Calculated properties

Task: estimate the r2SCAN and HSE06 result for AgPdF₆ (Cc) (remark: signs depend on the cell's orientation).
Answer: piezoelectric polarisation per unit strain, e11 -0.25 C/m2, piezoelectric polarisation per unit strain, e12 -0.20 C/m2, piezoelectric polarisation per unit strain, e13 -0.25 C/m2, piezoelectric polarisation per unit strain, e15 -0.12 C/m2, piezoelectric polarisation per unit strain, e24 -0.19 C/m2 and piezoelectric polarisation per unit strain, e26 0.41 C/m2

Q: What does r2SCAN give for ZnBeSe₂ (Pna2₁) (remark: signs depend on the cell's orientation)?
A: The piezoelectric polarisation per unit strain, e15 is 0.00 C/m2, the piezoelectric polarisation per unit strain, e24 is -0.01 C/m2, the piezoelectric polarisation per unit strain, e31 is 0.00 C/m2, the piezoelectric polarisation per unit strain, e32 is 0.00 C/m2 and the piezoelectric polarisation per unit strain, e33 is 0.13 C/m2.

Task: estimate the r2SCAN result for SrAl2O4 (C2) (remark: signs depend on the cell's orientation).
Answer: piezoelectric polarisation per unit strain, e34 -0.36 C/m2 and piezoelectric polarisation per unit strain, e36 0.22 C/m2

Task: estimate the r2SCAN result for orthorhombic strontium bismuth tantalate (Cmc2₁) (remark: signs depend on the cell's orientation).
Answer: piezoelectric polarisation per unit strain, e15 -0.06 C/m2, piezoelectric polarisation per unit strain, e24 4.18 C/m2, piezoelectric polarisation per unit strain, e31 1.32 C/m2, piezoelectric polarisation per unit strain, e32 2.28 C/m2 and piezoelectric polarisation per unit strain, e33 4.11 C/m2

Q: What does r2SCAN give for Al₂CS (P-4m2) (remark: signs depend on the cell's orientation)?
A: The piezoelectric polarisation per unit strain, e15 is -0.06 C/m2 and the piezoelectric polarisation per unit strain, e31 is 0.15 C/m2.

Q: What does r2SCAN+rVV10 and r2SCAN give for boehmite (aluminium oxyhydroxide) (Cmc2₁) (remark: signs depend on the cell's orientation)?
A: The piezoelectric polarisation per unit strain, e15 is -0.07 C/m2, the piezoelectric polarisation per unit strain, e24 is -1.07 C/m2, the piezoelectric polarisation per unit strain, e31 is -0.22 C/m2, the piezoelectric polarisation per unit strain, e32 is -0.76 C/m2 and the piezoelectric polarisation per unit strain, e33 is -0.50 C/m2.

Q: What does r2SCAN+rVV10 and PBEsol+U give for FeIn₂TeSe₃ (P1) (remark: signs depend on the cell's orientation)?
A: The piezoelectric polarisation per unit strain, e21 is 0.01 C/m2, the piezoelectric polarisation per unit strain, e22 is 0.00 C/m2, the piezoelectric polarisation per unit strain, e23 is 0.02 C/m2, the piezoelectric polarisation per unit strain, e24 is 0.08 C/m2, the piezoelectric polarisation per unit strain, e25 is 0.08 C/m2 and the piezoelectric polarisation per unit strain, e26 is -0.01 C/m2.

Task: estimate the r2SCAN result for Hf₂TiPt₄Sb₄ (I-42m) (remark: signs depend on the cell's orientation).
Answer: piezoelectric polarisation per unit strain, e14 -0.08 C/m2 and piezoelectric polarisation per unit strain, e36 -0.02 C/m2

Task: estimate the r2SCAN+rVV10 and r2SCAN result for HgCd3S4 (Pmn21) (remark: signs depend on the cell's orientation).
Answer: piezoelectric polarisation per unit strain, e15 -0.26 C/m2, piezoelectric polarisation per unit strain, e24 -0.25 C/m2, piezoelectric polarisation per unit strain, e31 -0.31 C/m2, piezoelectric polarisation per unit strain, e32 -0.31 C/m2 and piezoelectric polarisation per unit strain, e33 0.54 C/m2

Q: What does r2SCAN and PBEsol+U give for NiAsF (P2₁) (remark: signs depend on the cell's orientation)?
A: The piezoelectric polarisation per unit strain, e34 is 0.00 C/m2 and the piezoelectric polarisation per unit strain, e36 is 0.00 C/m2.

Q: What does r2SCAN+rVV10 and r2SCAN give for SbPS (P1) (remark: signs depend on the cell's orientation)?
A: The piezoelectric polarisation per unit strain, e31 is -0.10 C/m2, the piezoelectric polarisation per unit strain, e32 is 0.08 C/m2, the piezoelectric polarisation per unit strain, e33 is 0.49 C/m2, the piezoelectric polarisation per unit strain, e34 is -0.05 C/m2, the piezoelectric polarisation per unit strain, e35 is -0.08 C/m2 and the piezoelectric polarisation per unit strain, e36 is 0.03 C/m2.

Task: estimate the r2SCAN result for ordered GaAs₀.₂₅P₀.₇₅ (P-43m) (remark: signs depend on the cell's orientation).
Answer: piezoelectric polarisation per unit strain, e14 0.17 C/m2

Task: estimate the r2SCAN+rVV10 and r2SCAN result for ordered Sn₀.₅Ge₀.₅Se (Pmc2₁) (remark: signs depend on the cell's orientation).
Answer: piezoelectric polarisation per unit strain, e15 -0.07 C/m2, piezoelectric polarisation per unit strain, e24 -0.13 C/m2, piezoelectric polarisation per unit strain, e31 -0.38 C/m2, piezoelectric polarisation per unit strain, e32 -0.38 C/m2 and piezoelectric polarisation per unit strain, e33 -0.85 C/m2

Task: estimate the r2SCAN and HSE06 result for BaCu₂(TeO₃)₂Cl₂ (P2₁) (remark: signs depend on the cell's orientation).
Answer: piezoelectric polarisation per unit strain, e34 0.00 C/m2 and piezoelectric polarisation per unit strain, e36 -0.10 C/m2

Q: What does r2SCAN+rVV10 and r2SCAN give for CuAlP₂Se₆ (R3) (remark: signs depend on the cell's orientation)?
A: The piezoelectric polarisation per unit strain, e11 is 0.10 C/m2, the piezoelectric polarisation per unit strain, e14 is -0.04 C/m2, the piezoelectric polarisation per unit strain, e15 is 0.03 C/m2, the piezoelectric polarisation per unit strain, e22 is 0.00 C/m2, the piezoelectric polarisation per unit strain, e31 is -0.07 C/m2 and the piezoelectric polarisation per unit strain, e33 is 0.06 C/m2.

Q: What does r2SCAN+rVV10 and r2SCAN give for Sb₃AsS₆ (Pmc2₁) (remark: signs depend on the cell's orientation)?
A: The piezoelectric polarisation per unit strain, e15 is -0.93 C/m2, the piezoelectric polarisation per unit strain, e24 is 0.04 C/m2, the piezoelectric polarisation per unit strain, e31 is -0.01 C/m2, the piezoelectric polarisation per unit strain, e32 is 0.10 C/m2 and the piezoelectric polarisation per unit strain, e33 is 0.15 C/m2.

Task: estimate the r2SCAN+rVV10 and r2SCAN result for ordered ZnTe₀.₈Se₀.₂ (P3m1) (remark: signs depend on the cell's orientation).
Answer: piezoelectric polarisation per unit strain, e15 -0.01 C/m2, piezoelectric polarisation per unit strain, e22 -0.06 C/m2, piezoelectric polarisation per unit strain, e31 0.00 C/m2 and piezoelectric polarisation per unit strain, e33 -0.04 C/m2

Q: What does r2SCAN+rVV10 and r2SCAN give for ordered Mg₀.₄Hg₀.₂Zn₀.₄Se (I-4m2) (remark: signs depend on the cell's orientation)?
A: The piezoelectric polarisation per unit strain, e15 is -0.32 C/m2 and the piezoelectric polarisation per unit strain, e31 is -0.17 C/m2.

Q: What does r2SCAN+rVV10 and r2SCAN give for Ga₄GeSb₂Te (I-42m) (remark: signs depend on the cell's orientation)?
A: The piezoelectric polarisation per unit strain, e14 is 0.28 C/m2 and the piezoelectric polarisation per unit strain, e36 is 0.30 C/m2.

Q: What does r2SCAN and HSE06 give for AgTiMoO₆ (P1) (remark: signs depend on the cell's orientation)?
A: The piezoelectric polarisation per unit strain, e31 is -0.21 C/m2, the piezoelectric polarisation per unit strain, e32 is 0.06 C/m2, the piezoelectric polarisation per unit strain, e33 is -0.40 C/m2, the piezoelectric polarisation per unit strain, e34 is -0.20 C/m2, the piezoelectric polarisation per unit strain, e35 is -0.29 C/m2 and the piezoelectric polarisation per unit strain, e36 is 0.45 C/m2.

Task: estimate the r2SCAN+rVV10 and r2SCAN result for GaPSe₂S₂ (P1) (remark: signs depend on the cell's orientation).
Answer: piezoelectric polarisation per unit strain, e11 -0.07 C/m2, piezoelectric polarisation per unit strain, e12 -0.04 C/m2, piezoelectric polarisation per unit strain, e13 -0.01 C/m2, piezoelectric polarisation per unit strain, e14 -0.04 C/m2, piezoelectric polarisation per unit strain, e15 0.03 C/m2 and piezoelectric polarisation per unit strain, e16 -0.01 C/m2

Q: What does r2SCAN give for SrZnOSe (Cmc2₁) (remark: signs depend on the cell's orientation)?
A: The piezoelectric polarisation per unit strain, e15 is -0.30 C/m2, the piezoelectric polarisation per unit strain, e24 is -0.32 C/m2, the piezoelectric polarisation per unit strain, e31 is -0.09 C/m2, the piezoelectric polarisation per unit strain, e32 is -0.24 C/m2 and the piezoelectric polarisation per unit strain, e33 is 0.00 C/m2.

Task: estimate the r2SCAN+rVV10 and r2SCAN result for Ba₂MgBiAs (Cmc2₁) (remark: signs depend on the cell's orientation).
Answer: piezoelectric polarisation per unit strain, e15 0.01 C/m2, piezoelectric polarisation per unit strain, e24 -0.41 C/m2, piezoelectric polarisation per unit strain, e31 0.16 C/m2, piezoelectric polarisation per unit strain, e32 -0.41 C/m2 and piezoelectric polarisation per unit strain, e33 0.14 C/m2

Q: What does r2SCAN give for Zn₂VIO₇ (Pc) (remark: signs depend on the cell's orientation)?
A: The piezoelectric polarisation per unit strain, e11 is 0.30 C/m2, the piezoelectric polarisation per unit strain, e12 is -0.05 C/m2, the piezoelectric polarisation per unit strain, e13 is -0.36 C/m2, the piezoelectric polarisation per unit strain, e15 is -0.53 C/m2, the piezoelectric polarisation per unit strain, e24 is -0.43 C/m2 and the piezoelectric polarisation per unit strain, e26 is 0.18 C/m2.

Task: estimate the r2SCAN+rVV10 and r2SCAN result for K₂Se₂ (potassium diselenide) (P-62m) (remark: signs depend on the cell's orientation).
Answer: piezoelectric polarisation per unit strain, e11 -0.03 C/m2

Task: estimate the r2SCAN+U and HSE06 result for alpha-quartz-type ferric phosphate (P3₁21) (remark: signs depend on the cell's orientation).
Answer: piezoelectric polarisation per unit strain, e11 0.13 C/m2 and piezoelectric polarisation per unit strain, e14 0.02 C/m2

Q: What does r2SCAN+rVV10 and r2SCAN give for MgCdTeSe (Cc) (remark: signs depend on the cell's orientation)?
A: The piezoelectric polarisation per unit strain, e11 is 0.01 C/m2, the piezoelectric polarisation per unit strain, e12 is -0.05 C/m2, the piezoelectric polarisation per unit strain, e13 is -0.03 C/m2, the piezoelectric polarisation per unit strain, e15 is 0.18 C/m2, the piezoelectric polarisation per unit strain, e24 is -0.19 C/m2 and the piezoelectric polarisation per unit strain, e26 is 0.01 C/m2.

Q: What does r2SCAN give for NaCaSiO₃(OH) (P2₁) (remark: signs depend on the cell's orientation)?
A: The piezoelectric polarisation per unit strain, e14 is 0.05 C/m2, the piezoelectric polarisation per unit strain, e16 is 0.00 C/m2, the piezoelectric polarisation per unit strain, e21 is 0.10 C/m2, the piezoelectric polarisation per unit strain, e22 is 0.04 C/m2, the piezoelectric polarisation per unit strain, e23 is 0.09 C/m2 and the piezoelectric polarisation per unit strain, e25 is 0.06 C/m2.

Q: What does r2SCAN+U and HSE06 give for FeSc2TiO6 (P1) (remark: signs depend on the cell's orientation)?
A: The piezoelectric polarisation per unit strain, e11 is -0.12 C/m2, the piezoelectric polarisation per unit strain, e12 is 0.15 C/m2, the piezoelectric polarisation per unit strain, e13 is -0.07 C/m2, the piezoelectric polarisation per unit strain, e14 is 0.50 C/m2, the piezoelectric polarisation per unit strain, e15 is -0.35 C/m2 and the piezoelectric polarisation per unit strain, e16 is 0.14 C/m2.

Task: estimate the r2SCAN+rVV10 and r2SCAN result for ordered Ba₀.₅Sr₀.₅As (P-62m) (remark: signs depend on the cell's orientation).
Answer: piezoelectric polarisation per unit strain, e11 -0.17 C/m2

Task: estimate the r2SCAN result for Tm(HCO₂)₃ (thulium formate) (R3m) (remark: signs depend on the cell's orientation).
Answer: piezoelectric polarisation per unit strain, e15 -0.13 C/m2, piezoelectric polarisation per unit strain, e22 0.23 C/m2, piezoelectric polarisation per unit strain, e31 -0.02 C/m2 and piezoelectric polarisation per unit strain, e33 -0.33 C/m2

Q: What does r2SCAN give for GaTaO4 (Pnc2) (remark: signs depend on the cell's orientation)?
A: The piezoelectric polarisation per unit strain, e15 is -1.13 C/m2, the piezoelectric polarisation per unit strain, e24 is 1.46 C/m2, the piezoelectric polarisation per unit strain, e31 is -0.38 C/m2, the piezoelectric polarisation per unit strain, e32 is 0.17 C/m2 and the piezoelectric polarisation per unit strain, e33 is -0.27 C/m2.